DFT results

formula & symmetry & method & R(450 nm) [%] & R(550 nm) [%] & R(633 nm) [%] & R(650 nm) [%] \\
\hline
CuSbSe2 & Pm & r2SCAN+rVV10 & 43 & 43 & 42 & 42 \\
tetragonal Mn2IrGa intermetallic & #123 & r²SCAN & 50 & 52 & 53 & 54 \\
tetragonal strontium lanthanum rhodium nitride SrLaRh2N2 & #115 & r²SCAN & 49 & 49 & 46 & 48 \\
monoclinic La4Bi2N2S & #12 & r2SCAN+rVV10 & 36 & 34 & 30 & 29 \\